When gaseous YH(OMe)2⁺ (doublet, rearranged, cation of: hydridodimethoxoyttrium) is calculated with ωB97X-D3(BJ), the distance between the closest pair of yttrium and hydrogen atoms is 2.981 Å and the distance between the closest pair of yttrium and oxygen atoms is 1.926 Å.